- WGeSi (Cmmm), -1.2% biaxial strain in the (001) plane: DFT-PBE DOS within ~0.2 eV of EF 0.171 states/eV per atom, energy relative to the unstrained structure 6.792 meV per atom, average in-plane normal stress (+ tensile, − compressive) -6.321 GPa